Computed values

## Rb₂Sn₂O₃ (space group I2₁3, #199)
HSE06 results
calculated minimum direct energy gap: 2.14 eV

## strained Al₂₆Ga₂₀B₂N₄₈:Sn with ε = −1%
r2SCAN (Freysoldt) results
depth of E(+/−): -0.202 eV
U parameter of the defect centre: 0.502 eV

## Be₂ThN₂ (space group P3̄m1, #164)
r2SCAN results
ρ: 9.01 g/cc
energy above the lowest-energy combination of other phases: 243 meV per atom
energy of cohesion: 5.69 eV/atom
density of states at the Fermi energy: 0.13 per eV per atom

## Li₂TiO₃ (space group Cmc2₁, #36)
DD-r2SCANH results
Eg^dir − Eg (DD-r2SCANH): 0.08 eV

## GaSb doped to 10^19.38 cm⁻³ with zinc, grown at 600 °C in 10^−1 bar of hydrogen with the anion chemical potential a fraction 0.6 of the way from the anion-poor to the anion-rich limit, and subsequently annealed at 400 °C
HSE (33% exact exchange) with PBEsol spin-orbit shift results
EA − EV: 0.0106 eV

## TaSiSe (space group P4/nmm)
r2SCAN results
ρ: 8.37 g/cc
energy of cohesion: 5.68 eV/atom
density of states at the Fermi energy: 0.354 per eV per atom

## akimotoite (MgSiO₃) (space group R3̄, #148)
r2SCAN results
ρ: 3.81 g/cc
energy above the lowest-energy combination of other phases: 109 meV per atom
energy of cohesion: 5.94 eV/atom
experimental value: density 3.8 g/cm³ (ilmenite, 298 K)

## Na₂PtGa (space group F4̄3m, #216)
r2SCAN+rVV10 results
E_f: -0.22 eV/atom

## K₆CuAsO₂ (space group C2/m, #12)
r2SCAN results
ε∞ (r2SCAN): 4.52

## ZnSb₂F₁₂ (space group R3̄, #148)
r2SCAN+rVV10 results
atomic volume: 12.8 Å³ per atom

## SnS, doped with 10^20.22 cm⁻³ Na, grown at 700 °C with anion share 1
HSE (33% exact exchange) defect energies in mass action results
log10 of the hole concentration in cm⁻³: 20.23
common logarithm of the compensating charge per cubic centimetre: 17.43
log10 dopant solubility [cm^-3]: 20.22
supersaturation of the dopant: -0.000683 eV

## CaAcNi₄ (space group P6₃mc, #186)
r2SCAN results
E_f: -0.08 eV/atom